Calculated properties

formula  space group  system  method  remark  A_iso(¹⁹⁷Au) [MHz]  dipolar part T of the ¹⁹⁷Au hyperfine coupling (A∥ = a_iso + 2T) [MHz]
diamond cubic Si  Fd-3m  Au on Si's site next to Bi on Si's site, charge -1, spin 1/2, about C1 symmetry, nucleus: Au with 3 Si at 2.35 to 2.38 Å and 1 Bi at 2.78 Å, part of the defect, 2.38 Å from the atom with the most spin  PBEsol on HSE06 geometries  transition-metal guests' couplings missed their lab check; the orbital term is left out, and may be large  -13.8  15.1